First-principles data

With ωB97M-V/C-PCM//B3LYP-D4, we obtain for Si–Br bond cleavage in SiH3-Br by H2O in aqueous solution (associative pathway in pure water, 3 extra explicit H2O) (remark: this method missed its lab check) a Gibbs free energy of association of the separated reactants into the reactant complex at 25 °C of 24.7 kJ mol⁻¹, a free energy of the adduct intermediate relative to the isolated reactants at 25 °C of -0.9 kJ mol⁻¹, a Gibbs energy of the Si–Br cleavage/H-transfer transition state TS2 at 25 °C relative to the reactants at infinite separation of 2.4 kJ mol⁻¹ and a ΔG of the product complex vs. separated reactants (25 °C) of -24.3 kJ mol⁻¹.

With rev-vdW-DF2, we obtain for cleavage of hydrogen from surface-bound SiH2Br2, with SiHBr2 and H both staying adsorbed, on NbSi2(10-12) terminated by silicon (remark: this method missed its lab check; it probably has a faster way to split) an activation energy from the adsorbed reactant of 0.01 eV and a transition-state level on the energy profile, with the gas-phase reactant as zero of -1.05 eV.

Calculations on the gas-phase dissociative ionization e⁻ + HfMe(OMe) → Hf(OMe)⁺ + CH3 + 2 e⁻ with r2SCAN-D4//ωB97X-D3(BJ) (remark: not checked against measurements) yield a 0 K thermochemical limit for the reaction of 8.74 eV.

With TASK on r2SCAN geometries, we obtain for β-Ga2O3:Zr (C2/m) with [Zr] = 3.2×10²¹ cm⁻³ (8.33% of the Ga sites) (r2SCAN cell dimensions of the dopant-free crystal, periodic neutral dopants on 6-coordinate sites with O ligands, spin-orbit effects excluded) (remark: not checked against measurements; dopant states pin the Fermi level, so the carrier count is an estimate) an rms electron–defect scattering matrix element of the dopant multiplied by supercell volume Ω, for q = 0.87 Å⁻¹ at 1.74 eV from the conduction band edge of 29 eV Å³.

Calculations on a surface Ti atom (bonded to 3 O, and to O of the adsorbate; 0.6 Å above the adsorbate-free surface's top heavy atom) beside intact adsorbed OH on fully oxygen-covered TiN(111), with the O adatoms extending the N sublattice and a third of them carrying H (adsorbed at an areal density of 1.08/nm²) with r2SCAN on r2SCAN+rVV10 geometries (remark: an idealized termination; at best metastable, as a reacted form is lower; a bond of the surface opens) yield a ground-state QTAIM charge of Ti of 2.20 e and a Bader charge of Ti with the core hole (hole charge included) of 1.82 e.

Calculations on the reaction O-H* + Ru(EtCp)2 → O-Ru(EtCp)* + EtCpH (Ru(EtCp)2 = bis(ethylcyclopentadienyl)ruthenium) at a full inhibitor layer of (dimethylamino)dimethyl(octyl)silane (bound by SiMe2(nOct)(NMe2) + H* → SiC10H23* + C2H7N; 0.7 per nm²) on methylated amorphous SiO2 (a model of SiOCH), with 2.8 Si-CH3 and 1.4 OH per nm² (1.45 nm² cell, gas at 10 Pa) with transition-state theory on r2SCAN+rVV10 (remark: not checked against measurements; one patch of a glass that a learned potential made; the slab may have a lower form; with estimated vibrations) yield a log10 of the site-normalised net rate (s⁻¹) at 150 °C, parallel reactions not considered of -26.1, a log10 of the site-normalised net rate (s⁻¹) at 250 °C, parallel reactions not considered of -20.4 and a log10 of the site-normalised net rate (s⁻¹) at 350 °C, parallel reactions not considered of -16.5.

With rev-vdW-DF2, we obtain for the reaction Mo(cyclo[CCHCHCHCHCH])(C6H6)* → Mo(C6H6)* + cyclo[CCHCHCHCHCH]* on Mo/N-terminated β-Mo2N(001) (remark: a much lower path may exist) a length of the breaking Mo-C bond in the transition state of 2.79 angstrom, an abs(ν_imag) at the TS, rigid slab of 65 cm⁻¹, a transition-state net Bader charge of the adsorbate of -1.62 e and a zero-point energy correction to the forward activation energy of 0.01 eV.

Calculations on the reaction [C5H7O2]* + Ti(NMe2)4 → NMe2* + [C5H7O2]Ti(NMe2)3 (Ti(NMe2)4 = tetrakis(dimethylamido)titanium) at a full inhibitor layer of acetylacetone (enol) (bound by Hacac + NH2* → C5H7O2* + NH3; 3.4 per nm²) on amorphous Si3N4 surface with 4.3 NH2 nm⁻² and 4.3 NH nm⁻² (surface cell area 1.16 nm², p = 10 Pa) with transition-state theory on r2SCAN+rVV10 (remark: not checked against measurements; from a constrained structure, not a true saddle; its edge-sharing tetrahedra may be unusually reactive; one patch of a glass that a learned potential made; the slab has a lower form; with estimated vibrations) yield an Arrhenius parameter E_a for the rate constant from the adsorbed state at 250 °C of 5.29 eV, a base-10 logarithm of the Arrhenius A factor for reaction from the adsorbed precursor state in s⁻¹ at 250 °C of 10.9, a log10(k/s⁻¹) from the adsorbed state at 250 °C of -40.1 and a decadic logarithm of the reaction probability per incident molecule at 250 °C of -53.0.